Calculated properties

formula	space group	system	method	remark	result
tin atom replacing aluminum at the Σ3 [1-10](111) symmetric tilt grain boundary in NiAl of CsCl type	-	one solute per 0.57 nm² of boundary area	r²SCAN	not checked against measurements	ΔE_seg for the lowest-energy segregation site, bulk NiAl substitutional reference (negative = attractive) -0.90 eV
molybdenum	Im-3m, cubic	cleavage along a (100) plane doped with Fe at Mo sites, 1 Fe per 4 primitive in-plane unit cells (planar density 2.52 × 10¹⁴ cm⁻²), electrically neutral cell, fracture plane between layers initially 1.58 Å apart	r²SCAN+rVV10 on r²SCAN geometries	not checked against measurements; r2SCAN probably overstates the clean faces' magnetism	change in rigid work of separation per Fe atom relative to the pure crystal -1.07 eV; peak cohesive stress in unrelaxed cleavage, approximated by the stress at r2SCAN's peak-stress opening 43.1 GPa; relative change in peak traction compared with the pure crystal, estimated at the r2SCAN peak opening -3.5 %